Computed values

| formula | symmetry | method | formation energy [eV/atom] |
|---|---|---|---|
| tetragonal Sn2Hf2Sc | P4/mbm | DFT-r2SCAN | -0.41 |
| tetragonal Zn4IrZr5 | P4/mmm | DFT-r2SCAN | -0.43 |
| monoclinic Hg2TlCsF8 | P2/m | DFT-r2SCAN | -1.95 |
| Ag2CuIn | I-4m2 | DFT-r2SCAN | 0.03 |